r2SCAN+rVV10 predicts that HNMe2 adsorbed on bare α-Al2O3(1-102) (coverage 0.82 per nm², intact) has a shortest bond length between an N atom of the adsorbate and an Al atom of the surface of 2.00 Å, a N-H(ads)···O hydrogen bond length (shortest, H···O) of 1.86 Å, a largest Δd(C-N) on adsorption of 0.024 Å, a largest Δd(N-H) on adsorption of 0.024 Å and a largest Δd(C-H) on adsorption of -0.014 Å.

optB88-vdW//rev-vdW-DF2 gives the reaction Ni(acac)* + H* → Ni* + Hacac* on Al-terminated NiAl(100) (Hacac: acetylacetone (enol), acac: acetylacetonate) (remark: the same calculation in rev-vdW-DF2 missed its lab check; the saddle is only one stage's, and another may be higher; DFT didn't follow the whole path; an earlier saddle may be higher) an E_act vs. separately adsorbed reactants of 1.93 eV.

ωB97M(2) with measured sublimation enthalpies predicts that the reaction Co(acac)2(g) + CH3CH(CH3)OH(g) → Co(s) + CH3C(CH3)O(g) + 4 C2H4(g) + 2 CO2(g) (acac: acetylacetonate) (remark: the same calculation in ωB97M-V missed its lab check) has a heat of reaction at 298 K (ΔH) of 2.66 eV.

LAK with a full core hole on r2SCAN geometries gives an O atom (of a hydroxyl; neighbours In at 2.13 Å (which has 6 O), In at 2.29 Å (6 O), In at 2.31 Å (5 O); H at 0.989 Å; 0.99 Å from the defect) at interstitial H (charge +1; as a hydroxyl; nearest metals In at 2.3 Å, In at 2.6 Å, In at 2.7 Å, In at 2.7 Å and Ga at 3.0 Å) in amorphous In-Ga oxide (In:Ga = 2:1) (1 eV broadening, energy scale calibrated to ZnO's measured peak) (remark: not checked against measurements; a learned potential made the glass) a σ_peak (O K-edge absorption, 1st of 3 peaks) of 0.97 Mb, an oxygen K-edge photoabsorption cross section at peak 2 of 3 of 0.95 Mb and an O K-edge NEXAFS cross section at the 3rd of 3 maxima of 0.46 Mb.